Calculated properties

formula  space group  theory  result
C7H3BrFNO3  P21  r2SCAN+rVV10  bandgap pressure coefficient α_P -48.2 meV/GPa; theoretical dE_g/d ln V 0.69 eV; theoretical change in the smallest direct energy gap per unit volumetric strain 0.54 eV; modulus of hydrostatic compression 14.3 GPa
K2C2O4·H2O  C2/c  r2SCAN  bandgap pressure coefficient α_P -23.1 meV/GPa; theoretical dE_g/d ln V 0.59 eV; theoretical change in the smallest direct energy gap per unit volumetric strain 0.67 eV; modulus of hydrostatic compression 25.5 GPa
C14H10BrNS  P-1  r2SCAN+rVV10  bandgap pressure coefficient α_P -78.8 meV/GPa; theoretical dE_g/d ln V 0.96 eV; theoretical change in the smallest direct energy gap per unit volumetric strain 1.00 eV; modulus of hydrostatic compression 12.1 GPa
C9H12O8Zn  P-1  r2SCAN+rVV10  bandgap pressure coefficient α_P -153 meV/GPa; theoretical dE_g/d ln V 2.95 eV; theoretical change in the smallest direct energy gap per unit volumetric strain 2.72 eV; modulus of hydrostatic compression 19.3 GPa
Rb2Sn(OH)6 (rubidium hexahydroxostannate)  R-3  r2SCAN  bandgap pressure coefficient α_P 73.5 meV/GPa; theoretical dE_g/d ln V -2.34 eV; theoretical change in the smallest direct energy gap per unit volumetric strain -2.30 eV; modulus of hydrostatic compression 31.8 GPa
SrCa3La2Sb2O12  P1  r2SCAN  bandgap pressure coefficient α_P 60.4 meV/GPa; theoretical dE_g/d ln V -8.05 eV; theoretical change in the smallest direct energy gap per unit volumetric strain -8.13 eV; modulus of hydrostatic compression 133 GPa
Bi2FeGaO6  Cm  r2SCAN+U  bandgap pressure coefficient α_P -12.8 meV/GPa; theoretical dE_g/d ln V 1.00 eV; theoretical change in the smallest direct energy gap per unit volumetric strain 1.00 eV; relative change in magnetic moment per unit volumetric strain, (dM/M)/(dV/V) 0.07; modulus of hydrostatic compression 78.2 GPa
CsSrVO4  P21/m  r2SCAN  bandgap pressure coefficient α_P 0.3 meV/GPa; theoretical dE_g/d ln V -0.01 eV; theoretical change in the smallest direct energy gap per unit volumetric strain -0.43 eV; modulus of hydrostatic compression 26.1 GPa
SbPS  P1  r2SCAN+rVV10  bandgap pressure coefficient α_P -176 meV/GPa; theoretical dE_g/d ln V 2.69 eV; theoretical change in the smallest direct energy gap per unit volumetric strain 4.11 eV; modulus of hydrostatic compression 15.3 GPa
SrTeS3  P212121  r2SCAN+rVV10  bandgap pressure coefficient α_P -168 meV/GPa; theoretical dE_g/d ln V 5.27 eV; theoretical change in the smallest direct energy gap per unit volumetric strain 4.19 eV; modulus of hydrostatic compression 31.4 GPa
rhombohedral tricalcium silicate  R3m  r2SCAN  bandgap pressure coefficient α_P 11.4 meV/GPa; theoretical dE_g/d ln V -1.23 eV; theoretical change in the smallest direct energy gap per unit volumetric strain -1.23 eV; modulus of hydrostatic compression 108 GPa
Sr2AgAs  Fm-3m  r2SCAN+rVV10  bandgap pressure coefficient α_P -19.8 meV/GPa; theoretical dE_g/d ln V 0.85 eV; theoretical change in the smallest direct energy gap per unit volumetric strain -1.76 eV; modulus of hydrostatic compression 43.2 GPa